First-principles data

TiNb3C2P2(11-20) surface (space group P3m1), d_slab = 8.1 Å
functional: DFT-LDA
N(E) within ~0.2 eV of EF: 0.559 states/eV per atom

Be2Hf(11-20) surface (space group P6/mmm), d_slab = 11.3 Å
functional: GGA-PBEsol
N(E) within ~0.2 eV of EF: 0.889 states/eV per atom

Cu6Al(10-11) surface (space group R-3m), d_slab = 11.2 Å
functional: r2SCAN meta-GGA
N(E) within ~0.2 eV of EF: 0.323 states/eV per atom

VNi5 (space group C2/m)
functional: r2SCAN meta-GGA
N(E) within ~0.2 eV of EF: 0.997 states/eV per atom

h-ScRuSi(10-10) surface, d_slab = 11.9 Å
functional: HISS+SOC
N(E) within ~0.2 eV of EF: 0.243 states/eV per atom

Ni3P (space group Cmcm)
functional: OFR2
N(E) within ~0.2 eV of EF: 0.437 states/eV per atom

YPt2Si (space group Pnma), (100) surface, 3.6 Å film
functional: GGA-PBEsol
remark: doubtful
N(E) within ~0.2 eV of EF: 0.628 states/eV per atom

SrCa2Al (space group P4/mmm), (110) surface, 10.7 Å film
functional: r2SCAN meta-GGA
N(E) within ~0.2 eV of EF: 0.848 states/eV per atom

Ta2Mo5(10-11) surface (space group R-3m), d_slab = 7.6 Å
functional: HSE06 hybrid DFT
N(E) within ~0.2 eV of EF: 0.647 states/eV per atom

ScAu5 (space group P-62m)
functional: r2SCAN+SOC
N(E) within ~0.2 eV of EF: 0.461 states/eV per atom

MnGaSn, (001) film, ≈12 Å thick, Sn → Ge substitution at the outermost Sn sites
functional: HSE06 hybrid DFT
N(E) within ~0.2 eV of EF: 0.318 states/eV per atom
degree of spin polarisation around EF: -22.91 %
maximum site-projected spin moment: 3.868 Bohr magnetons

Ca2NiCuSn4(010) surface (space group Amm2), d_slab = 10.9 Å
functional: DFT-LDA
N(E) within ~0.2 eV of EF: 0.483 states/eV per atom